r2SCAN shifted to the HSE06 gap with spin–orbit coupling predicts that Bi4O5F2 in P-1 has a refractive index in the long-wavelength limit of 2.20, a clamped-ion dielectric permittivity ε(∞) of 4.84, a refractive index at 589 nm of 2.31, a long-wavelength Δn of 0.204, a refractive-index anisotropy at 589 nm of 0.234 and a V_d of 13.
r2SCAN predicts that LaPtZn in P-6m2 has a V_zz at the La nucleus of -4.99 ×10²¹ V/m², a quadrupole asymmetry parameter for lanthanum of 0.00, a magnitude of C_Q(La) of 24.9 MHz, a highest pure quadrupole resonance frequency of lanthanum of 5.33 MHz, a V_zz at the Zn nucleus of 9.67 ×10²¹ V/m² and a quadrupole asymmetry parameter for zinc of 0.00.
r2SCAN gives SrNiRhGe2 in I-4m2 a strontium 4d density of states at the Fermi energy per eV per strontium atom of 0.36, a nickel 3d density of states at the Fermi energy per eV per nickel atom of 0.57, a rhodium 4d density of states at the Fermi energy per eV per rhodium atom of 0.63, a germanium 4s density of states at the Fermi energy per eV per germanium atom of 0.039 and a germanium 4p density of states at the Fermi energy per eV per germanium atom of 0.38.
r2SCAN gives TlAg2SrF8 in P2/m a N(E_F) including spin-orbit coupling of 0.31 per eV per atom.
r2SCAN gives VFe4Ir in C2/m a mean atoms-in-molecules (AIM) charge on V of 0.89 e, a mean atoms-in-molecules (AIM) charge on Fe of 0.06 e and a mean atoms-in-molecules (AIM) charge on Ir of -1.15 e.
HSE06 predicts that NaBe2F5 in C2 has a calculated direct gap E_g^dir of 9.17 eV and a calculated band gap including spin-orbit coupling of 9.12 eV.
r2SCAN+rVV10 predicts that BaSr2BiN in P4/mmm has an ε_2 at 0.5 eV excluding the intraband (Drude) term of 0.98, an ε_2 at 0.75 eV excluding the intraband (Drude) term of 1.0, an ε_2 at 1 eV excluding the intraband (Drude) term of 1.1, an ε_2 at 1.25 eV excluding the intraband (Drude) term of 2.4, an ε_2 at 1.5 eV excluding the intraband (Drude) term of 4.0 and an ε_2 at 2 eV excluding the intraband (Drude) term of 6.1.
r2SCAN gives Ho2Be2GeO7 in P-421m an energy spacing of the two uppermost valence bands of 0.00 eV.